Simulation summary

crystal & case & method & remark & energy from the valence band maximum to the vacuum level (average of both surfaces) [eV] & electron affinity referenced to the mean vacuum level of the two surfaces [eV] & calculated band-gap energy (counting any surface states) [eV] \\
\hline
antipolar o-HfO2 (011) film (Pbca, freestanding, 12 cation layers thick) & hkl relative to a 10.0 Å × 5.2 Å × 5.0 Å cell, unpassivated & r²SCAN+rVV10 & not checked against measurements; the k-mesh can miss a band edge & 6.71 & 2.12 & 4.6 \\